We ran revPBE on B2 ruthenium monoaluminide (ε_biax = +2% in the (001) plane) and found that its near-Fermi-level density of states (DOS, window half-width ≈ 0.2 eV) is 0.802 states/eV per atom and its Fermi-surface average of v_F is 5.461 10⁵ m/s.
When Fe2Co4InAl (space group R-3m) is calculated with LDA, the magnetic moment per atom is 1.24 μB per atom.
We ran MACE-MPA-0 (machine-learned potential) on Si11C (space group Pm) (ε_biax = -0.5% in the (001) plane) and found that its volume per atom is 18.6 Å³ per atom.
We ran PBEsol on Ge2Pb9C (space group P3m1) and found that its near-Fermi-level density of states (DOS, window half-width ≈ 0.4 eV) is 0.367 states/eV per atom.